At the r2SCAN+rVV10 level, Si₅H₈Cl₄ (I4̄, No. 82) shows a root-mean-square displacement of silicon along the c axis at 298 K of 0.148 Å, a 298 K rms displacement ⟨u_⊥c²⟩^(1/2) of silicon atoms of 0.149 Å, a root-mean-square displacement of hydrogen along the c axis at 298 K of 0.230 Å, a 298 K rms displacement ⟨u_⊥c²⟩^(1/2) of hydrogen atoms of 0.238 Å, a root-mean-square displacement of chlorine along the c axis at 298 K of 0.180 Å and a 298 K rms displacement ⟨u_⊥c²⟩^(1/2) of chlorine atoms of 0.171 Å.
According to r2SCAN+rVV10, TeSe₂ (C2, No. 5) has a root mean square displacement (RMSD) of Te along the crystallographic a axis at 298 K of 0.125 Å, an rms displacement of Te along the b axis at 298 K of 0.121 Å, a root-mean-square displacement of tellurium along the c axis at 298 K of 0.099 Å, a root mean square displacement (RMSD) of Se along the crystallographic a axis at 298 K of 0.139 Å, an rms displacement of Se along the b axis at 298 K of 0.122 Å and a root-mean-square displacement of selenium along the c axis at 298 K of 0.100 Å.